Simulation summary

At the hybrid DFT (HSE06) level, a Se-vacancy complex in silicon (charge -1, spin 1/2, about Cs symmetry, nucleus: Si with 4 Si at 2.36 Å, 4.08 Å from the atom with the most spin, mean of 2 alike) (remark: sensitive to the k-mesh; the isotropic part lacks core polarization) shows a ²⁹Si A-tensor principal component of least magnitude of -13.6 MHz, an intermediate-magnitude principal value of the ²⁹Si hyperfine tensor of -13.9 MHz and a largest-magnitude principal value of the ²⁹Si hyperfine tensor of -19.9 MHz.